First-principles data

| crystal | symmetry | functional | square root of the per-axis mean-square displacement (MSD) of Fe at 0 K [Å] | square root of the per-axis mean-square displacement (MSD) of Ge at 0 K [Å] | square root of the per-axis mean-square displacement (MSD) of F at 0 K [Å] |
|---|---|---|---|---|---|
| FeGeF₆ | P-1, No. 2 | r²SCAN+U | 0.044 | 0.037 | 0.064 |